TaAmBa<sub>2</sub>O<sub>6</sub> in No. 148 by hybrid DFT (HSE06) → theoretical band gap 3.04 eV
Fr2Li2HfTe4 in C222 by r2SCAN+rVV10 → theoretical band gap 2.20 eV
Cu<sub>3</sub>TeS<sub>3</sub>F in No. 160 by hybrid DFT (HSE06) → theoretical band gap 1.38 eV
NpCa<sub>2</sub>O<sub>5</sub> in No. 63 by hybrid DFT (HSE06) → theoretical band gap 3.88 eV
SbSe<sub>2</sub> in No. 12 by r2SCAN+rVV10 → theoretical band gap 0.91 eV
BaH2S8 in P-1 by hybrid DFT (HSE06) → theoretical band gap 2.96 eV
AlAgRb<sub>2</sub>Sb<sub>2</sub> in No. 72 by hybrid DFT (HSE06) → theoretical band gap 0.80 eV
SmIrGe2 in Immm by DFT (r2SCAN) (remark: 4f levels left out) → theoretical band gap 0.00 eV
AlMnTe<sub>4</sub> in No. 10 by hybrid DFT (HSE06) → theoretical band gap 0.00 eV
TaAlMg<sub>2</sub>N<sub>4</sub> in No. 31 by hybrid DFT (HSE06) → theoretical band gap 4.67 eV
U<sub>3</sub>PaTl<sub>4</sub>O<sub>12</sub> in No. 229 by hybrid DFT (HSE06) → theoretical band gap 3.67 eV
Ba<sub>4</sub>As<sub>2</sub>O in No. 11 by hybrid DFT (HSE06) → theoretical band gap 1.17 eV
Er2OS2 in P21/c by hybrid DFT (HSE06) (remark: 4f levels left out) → theoretical band gap 3.63 eV
RePa<sub>3</sub>Cs<sub>2</sub>O<sub>12</sub> in No. 166 by DFT (r2SCAN) → theoretical band gap 2.31 eV
InNi<sub>5</sub>Te in No. 123 by DFT (r2SCAN) → theoretical band gap 0.00 eV
VOCl3 in Pnma by hybrid DFT (HSE06) → theoretical band gap 3.88 eV
PtSO<sub>4</sub> in No. 84 by hybrid DFT (HSE06) → theoretical band gap 4.11 eV
Na2PbO3 in C2/m by hybrid DFT (HSE06) → theoretical band gap 2.58 eV
RuCd<sub>2</sub>Na<sub>3</sub>O<sub>6</sub> in No. 12 by hybrid DFT (HSE06) → theoretical band gap 2.52 eV
TlSe-type InGaSe2 in I4/mcm by hybrid DFT (HSE06) → theoretical band gap 0.00 eV
MnTlKBr<sub>4</sub> in No. 11 by hybrid DFT (HSE06) → theoretical band gap 4.65 eV
Zn<sub>3</sub>Au<sub>3</sub>Mg in No. 148 by DFT (r2SCAN) → theoretical band gap 0.00 eV
VFe6Sn in P4/mmm by DFT (r2SCAN) → theoretical band gap 0.00 eV
BiY<sub>3</sub>As in No. 62 by r2SCAN+rVV10 → theoretical band gap 0.00 eV